Calculated properties

- orthorhombic AlCuMg [Fmmm, no. 69]: r2SCAN field gradient Vzz (Mg) -1.35 ×10²¹ V/m², field gradient's asymmetry (Mg) 0.94, quadrupole coupling size (Mg) 6.49 MHz, highest NQR line (Mg) 1.73 MHz, field gradient Vzz (Cu) -3.53 ×10²¹ V/m², field gradient's asymmetry (Cu) 0.57
- KSrReH9 [Pnma]: r2SCAN electrons per atom (filled shells, K 3p) 6.0, band centre from the Fermi level (filled shells, K 3p) -16.09 eV, electrons per atom (filled shells, Re 5d) 6.1, band centre from the Fermi level (filled shells, Re 5d) -6.16 eV, electrons per atom (filled shells, H 1s) 1.2, band centre from the Fermi level (filled shells, H 1s) -6.31 eV
- LaScSi [I4/mmm]: r2SCAN electrons per atom (filled shells, Si 3p) 3.2, band centre from the Fermi level (filled shells, Si 3p) -1.91 eV
- monoclinic RbCsSiTe$_{2}$S [C2/m, no. 12]: r2SCAN+rVV10 energy above hull 11 meV/atom, cohesive energy 3.41 eV/atom, density 3.78 g/cm³, formation energy with spin-orbit coupling -0.985 eV/atom
- rhombohedral V$_{2}$MnSe$_{4}$S$_{2}$ [R3m, no. 160]: r2SCAN+rVV10 net magnetic moment 0.33 μB per atom
- tetragonal In$_{4}$Sc$_{4}$Y$_{5}$ [I4/m, no. 87]: r2SCAN reflectance (450 nm) 46 %, reflectance (550 nm) 51 %, reflectance (633 nm) 57 %, reflectance (650 nm) 58 %
- La12ZnSn3 [P4/mmm]: r2SCAN nearest neighbours (La–La) 3.51 Å, nearest neighbours (La–Zn) 3.51 Å, nearest neighbours (La–Sn) 3.56 Å
- BaRuTeO6 [P312]: r2SCAN bulk modulus 98 GPa
- hexagonal PbS [P6$_{3}$mc, no. 186]: r2SCAN+rVV10 bulk modulus 38 GPa [experiment: PbS (phase not stated): bulk modulus 62.1 GPa (293 K, cubic, from single-crystal elastic constants)]
- orthorhombic Zr$_{2}$LaF$_{11}$ [Ibam, no. 72]: HSE06 calculated band gap 8.30 eV
- CaLaAgSi3 [Fmmm]: r2SCAN plasma frequency 2.72 eV, rms Fermi velocity 3.58 ×10⁵ m/s, resistivity times mean free path 25.8 ×10⁻¹⁶ Ω m², lowest plasma frequency 2.09 eV, highest plasma frequency 3.36 eV, resistivity times mean free path along best axis 17.2 ×10⁻¹⁶ Ω m²
- cubic AuCu$_{4}$Gd [F$\bar{4}$3m, no. 216]: r2SCAN site moments (Gd) 7.06 μB
- RbAgTeCl6 [P312]: r2SCAN+rVV10 mean Bader basin volume (Rb) 29.0 Å³, mean Bader basin volume (Ag) 19.7 Å³, mean Bader basin volume (Te) 17.3 Å³, mean Bader basin volume (Cl) 33.9 Å³
- triclinic V$_{4}$RhS$_{8}$ [P$\bar{1}$, no. 2]: r2SCAN formation energy -1.06 eV per atom
- orthorhombic Zn$_{3}$AuCa$_{4}$ [Pmm2, no. 25]: r2SCAN volume 25.9 Å³ per atom
- Sc2Rh2Ga3 [C2/m]: r2SCAN (remark: metallic, and in good metals electrons carry most of the heat) bulk over shear modulus 2.58, longitudinal sound speed 5.12 km/s, transverse sound speed 2.59 km/s, mean sound speed 2.90 km/s, Debye temperature 338 K, minimum lattice thermal conductivity 0.88 W/(m K)